Formula & Space group & System & Method & Remark & Surface energy [J/m²] \\
\hline
AuCu3-type YTl3 & Pm-3m & (211) surface & r2SCAN & - & 0.66 \\
Lu$_3$Sb$_5$O$_{12}$ & I-43m, #217 & (411) surface & r2SCAN & perhaps lowered by a distortion & 0.94 \\